{"compound": "SrPd2Ga", "space_group": "R-3m, no. 166", "method": "r2SCAN", "resistivity from phonons at 300 K (in the basal plane) [μΩ cm]": 8.566, "resistivity from phonons at 300 K (along c) [μΩ cm]": 54.07, "electron-phonon coupling constant λ": 0.383, "electrons' mean free path at 300 K [nm]": 9.983}
{"compound": "B5N2P2As", "space_group": "R3m, no. 160", "method": "TM", "remark": "doubtful: the gap is so narrow that the bands may be inverted", "hole mass (harmonic mean over directions) [m_e]": 0.326}
{"compound": "Cd3PCl3", "space_group": "Pm", "method": "r2SCAN", "static dielectric constant": 8}
{"compound": "MnNi4", "space_group": "Immm", "method": "PBEsol", "longitudinal speed of sound in a polycrystal [km/s]": 5.665, "transverse speed of sound in a polycrystal [km/s]": 3.248, "elastic Debye temperature [K]": 488.5}